* Al3Cu2Hf3Rh [P31m], gallium-on-aluminum substitution, substitution level 1/9: DFT (r2SCAN) average DOS within approximately ±0.4 eV of the Fermi level 0.575 states/eV per atom
* Ag4Al5 [P-1]: r2SCAN+D3(BJ)-ATM average DOS within approximately ±0.4 eV of the Fermi level 0.311 states/eV per atom
* MnCo2Ni2Pt3 [Cm]: MACE-MPA-0 (machine-learned potential) cell volume per atom 13.2 Å³ per atom
* Mn7O12Y [Im-3]: PBEsol+DMFT (remark: not the ground state) maximum long-time d-shell magnetic moment in the paramagnetic phase 3.957 μ_B, maximum instantaneous local moment of a d shell 4.034 μ_B
* (001)-oriented CoMnNi2Pt2 surface [P2/m], film thickness 12.7 Å: DFT (LDA) (remark: doubtful: it includes the strain energy of another functional's geometry) surface energy γ 1.83 J/m2
* B2CoMg2Rh5 [P4/mbm], neutral boron-on-rhodium antisite (14-fold site), 40-site supercell: hybrid DFT (HSE06) average DOS within approximately ±0.4 eV of the Fermi level 0.242 states/eV per atom, electron spin polarization in an energy window around EF 0.73 %, net spin magnetisation per cell 11.12 μ_B, largest local magnetic moment (spin contribution) 2.525 μ_B
* AsGaInN [Pmm2]: hybrid DFT (HSE06) average DOS within approximately ±0.4 eV of the Fermi level 0.102 states/eV per atom
* Rh2InP [Pmmn], (100) surface, 5.3 Å film: DFT (r2SCAN) average DOS within approximately ±0.2 eV of the Fermi level 0.536 states/eV per atom